r²SCAN run on Cu4Nb5Ge4 (#87) finished: average QTAIM charge of Nb = 0.88 e, average QTAIM charge of Cu = -0.14 e, average QTAIM charge of Ge = -0.97 e
r²SCAN run on La4As2O4S5 (#1) finished: average QTAIM charge of La = 2.09 e, average QTAIM charge of As = 0.85 e, average QTAIM charge of O = -1.34 e, average QTAIM charge of S = -0.93 e
r²SCAN run on MgScHfS4 (Imma) finished: average QTAIM charge of Mg = 1.67 e, average QTAIM charge of Sc = 1.83 e, average QTAIM charge of Hf = 2.11 e, average QTAIM charge of S = -1.40 e
r²SCAN run on Al3PtSc2 (#194) finished: average QTAIM charge of Sc = 1.44 e, average QTAIM charge of Pt = -4.03 e, average QTAIM charge of Al = 0.39 e
r2SCAN+U run on Mn2Cm2O7 (#227) finished: average QTAIM charge of Mn = 2.01 e, mean net atomic charge of curium from Bader analysis = 2.15 e, average QTAIM charge of O = -1.19 e
r²SCAN run on Ru6NbTi5 (#71) finished: average QTAIM charge of Ti = 1.45 e, average QTAIM charge of Nb = 1.17 e, average QTAIM charge of Ru = -1.40 e
r²SCAN run on EuSO4 (#62) finished: average QTAIM charge of Eu = 1.71 e, average QTAIM charge of S = 4.08 e, average QTAIM charge of O = -1.45 e
r²SCAN run on CuAgAl2 (P4/mmm) finished: average QTAIM charge of Cu = -1.30 e, average QTAIM charge of Ag = -0.60 e, average QTAIM charge of Al = 0.95 e
r²SCAN run on Nb4Ti2C3As3 (#15) finished: average QTAIM charge of Ti = 1.57 e, average QTAIM charge of Nb = 1.51 e, average QTAIM charge of C = -1.91 e, average QTAIM charge of As = -1.15 e
r²SCAN run on K2CN4O5 (#14) finished: average QTAIM charge of K = 0.89 e, average QTAIM charge of C = 1.86 e, average QTAIM charge of N = -0.01 e, average QTAIM charge of O = -0.72 e
r²SCAN run on SnGa4Pd3Ba2 (#115) finished: average QTAIM charge of Ba = 1.24 e, average QTAIM charge of Pd = -0.86 e, average QTAIM charge of Ga = 0.07 e, average QTAIM charge of Sn = -0.19 e
r2SCAN+rVV10 run on PtI4 (#61) finished: average QTAIM charge of Pt = 0.08 e, average QTAIM charge of I = -0.02 e